Formula; System; Functional; Remark; 2D electric polarization in the plane of the sheet [pC/m]; Effective charge per metal atom averaged over the polar displacement [e]
monolayer of GeS isostructural with SnS; under -2% biaxial strain, relaxed from a polar initial structure; HSE06 on r2SCAN+rVV10 geometries; not checked against measurements; 557; 4.3
monolayer of SnSe isostructural with SnS; with +4% strain applied along zigzag at constant armchair lattice parameter, initialized polar and then relaxed; HSE06 on r2SCAN+rVV10 geometries; not checked against measurements; 289; 4.4